{"formula": "gaseous La(NEtMe)2(OH)", "case": "name: bis(ethylmethylamido)(hydroxo)lanthanum", "xc": "ωB97X-D3(BJ)", "Hirshfeld charge on La [e]": 0.86, "Hirshfeld charge on each ethylmethylamido ligand [e]": -0.25, "hydroxo ligand Hirshfeld charge q(OH) [e]": -0.36}